First-principles data

We ran PBE0@PBE on HfZrO4 in P21 (+3.6% biaxial strain in the (010) plane, other dimensions held) and found that its calculated minimum direct band gap is 6.515 eV.
We ran LDA on YSc2InN4 in R-3m (remark: doubtful: it includes the strain energy of another functional's geometry) and found that its heat of formation is -1.69 eV per atom.